DFT results

transition-state theory on optB88-vdW//r2SCAN+rVV10 predicts that the reaction C5H13O2Si* + H* → C3H8 + C2H6O2Si* at a full inhibitor layer of trimethoxy(propyl)silane (bound by Si(nPr)(OMe)3 + H* → SiC5H13O2* + CH4O; 2.8 per nm²) on a-SiO2 (4.1 OH/nm²) (lateral cell area: 1.45 nm²) (remark: r2SCAN+rVV10 missed its lab check on layers' densities and losses; a higher saddle may lie on the way; one patch of a glass that a learned potential made; the loss may only thin the layer; the slab has a lower form) has a log10 of the net rate per site in s⁻¹, ignoring competing reactions (150 °C) of -17.7, a log10 of the net rate per site in s⁻¹, ignoring competing reactions (250 °C) of -11.9, a log10 of the net rate per site in s⁻¹, ignoring competing reactions (350 °C) of -8.0 and a log10 of the net rate per site in s⁻¹, ignoring competing reactions (450 °C) of -5.1.